| Formula | Symmetry | System | Theory | Remark | Result |
|---|---|---|---|---|---|
| BaInAs | Pnma | - | PBEsol | - | min. optical phonon freq. at Γ (imag. as negative) 39.14 cm-1 |
| BeCd4S5 | I-4 | P substituting for S (next to 4 Cd), 1 in 15 | AM05 | doubtful: the moment doesn't fit the electron count, so bands are partly filled on this k-mesh | calculated max. energy gap near E$_{F}$ 1.352 eV; calculated electronic gap between occupied and empty levels 0.000 eV |
| CuAg$_{2}$Mg | No. 119 | neutral hydrogen at an interstitial site (H$_{i}$), supercell of 36 atoms | PBEsol | - | electronic density of states near the Fermi level (within about 0.4 eV) 0.280 states/eV per atom |
| Co$_{3}$Si$_{3}$Ge | No. 8 | - | SevenNet-0 (machine-learned potential) | doubtful: the cell and its end members may not have kept one structure | energy relative to the composition-weighted average of Co$_{3}$Ge$_{4}$ and Co$_{3}$Si$_{4}$ in their C2/m forms -15.42 meV per atom |
| Ti3Pt3Ge2Si | Imm2 | (100) surface, 8.3 Å film | MACE-MPA-0 (machine-learned potential) | - | surface energy 1.68 J/m^2 |
| Pt$_{2}$FeW | No. 139 | (100) surface plane, 7.5 Å thin film | EAM (force field) | - | surface energy 2.48 J/m^2 |
| CuLaS$_{2}$ | No. 156 | (11$\bar{2}$0) surface plane, 6.1 Å thin film | r2SCAN | - | ionization potential (IP) 4.17 eV |
| ScIrCoGa | F-43m | Zr substituting for Sc, 1 in 8 | PBEsol+DMFT | - | max. long-lived d moment (PM state) 0.290 μ_B; largest instantaneous d-electron local moment 1.448 μ_B |
| AgCdGaTe3 | Cm | (010) surface, 6.7 Å film | rMS-RPBEl | - | EA 3.68 eV |
| Sn$_{3}$Zr$_{2}$S$_{5}$Se$_{5}$ | No. 1 | substitutional phosphorus impurity at the sulfur site (P$_{S}$) (site 1 of 5), site fraction 1/10 | rVV10 | - | energy of substitution 1.66 eV |
| BaSr2Zn | P4mm | (110) surface, 8.5 Å film | vdW-DF-cx | - | calculated band gap E$_{g}$ 0.00 eV |
| GaInSSe | No. 31 | neutral gallium vacancy (V$_{Ga}$), 32-atom cell, μ$_{i}$ = μ$_{i}$(pure element) | HSE06 | doubtful: it includes the strain energy of another functional's geometry | ΔE$_{f}$ 3.76 eV |
| IrPtGe2 | P21/m | neutral Ge vacancy (6-fold site), 32-atom cell, from the pure elements | PET-OMAD-S (machine-learned potential) | - | ΔE$_{f}$ 2.62 eV |
| Mg2ZrPt3 | P-3m1 | Cd substituting for Mg (site 3 of 3), 1 in 12 | PBEsol | - | energy of substitution 0.81 eV |
| Cd$_{2}$Re$_{5}$MnGe$_{4}$ | No. 65 | - | optB86b-vdW | not the ground state; doubtful: it includes the strain energy of another functional's geometry | formation energy 0.37 eV atom⁻¹ |
| Sc6Sn2O | Fm-3m | neutral Sn vacancy, 36-atom cell, from the pure elements | r2SCAN+SOC | doubtful: it includes the strain energy of another functional's geometry | ΔE$_{f}$ 3.94 eV |